Calculated properties

LAK on r2SCAN geometries predicts that a Zn atom (bonded to 4 O; 2.97 Å from the defect) at interstitial H (charge -1; as a hydroxyl; nearest metals Zn at 2.5 Å, Ga at 2.8 Å, In at 2.9 Å, Zn at 3.0 Å and Ga at 3.1 Å) in a-InGaZnO₄ (cooling rate 270 K/ps) (remark: such values missed their lab check; a learned potential made the glass; metals trap two of the electrons, and in HSE06 such forms are almost never as stable as charge +1; includes a lasting rearrangement of the glass) has a C_Q(⁶⁷Zn) of 22.3 MHz.